DFT results

Task: estimate the r²SCAN with HSE06 band edges result for crystalline Ru3Mo/a-Al2O3 (remark: a learned potential made the glass; doubtful).
Answer: p-type Schottky barrier height 3.977 eV

Q: What does r2SCAN give for GaAs on Ge(001) with P incorporated on Ge sites at the interface (1.55×10¹⁴ per cm²)?
A: The segregation energy from bulk Ge is -0.18 eV.

Task: estimate the r²SCAN+rVV10 result for a TiSi2 (001) (Cmcm)/rhombohedral MoS2 (0001) stack (remark: this method failed a lab check: work of separation).
Answer: interfacial work of separation 0.58 J/m^2

Task: estimate the r²SCAN+rVV10 result for the Mg (0001)/V-terminated A15-type V3Si (001) interface.
Answer: interfacial work of separation 2.07 J/m^2, work of adhesion Wad (at most 2γ_metal) 1.33 J/m^2, equilibrium wetting angle θeq 0 degrees and interlayer distance at the interface 1.71 Å